* wurtzite-structure ZnO with 12.5% cation-site occupancy by gallium and 6.25% charge-compensating metal-site vacancies, zero stress, one Zn39Ga6O48 special quasirandom structure (SQS), single-domain: PBEsol (remark: not checked against measurements) elastic modulus C11 174 GPa, elastic modulus C12 101 GPa, elastic modulus C13 86 GPa, elastic modulus C33 173 GPa, elastic modulus C44 35 GPa
* wurtzite-structure ZnO with 12.5% cation-site occupancy by yttrium and 6.25% charge-compensating metal-site vacancies, zero stress, one Zn39Y6O48 special quasirandom structure (SQS), single-domain: r2SCAN+rVV10 (remark: not checked against measurements) elastic modulus C11 161 GPa, elastic modulus C12 102 GPa, elastic modulus C13 89 GPa, elastic modulus C33 182 GPa, elastic modulus C44 31 GPa